Simulation summary

formula & case & functional & remark & reaction energy with each species adsorbed separately [eV] \\
\hline
Ru(acac)2(ad) + H(ad) → Ru(acac)(ad) + acacH(ad) on the (0001) face of ruthenium & Hacac: acetylacetone (enol), acac: acetylacetonate & optB88-vdW//rev-vdW-DF2 & this method puts whole depositions too far uphill & 0.65 \\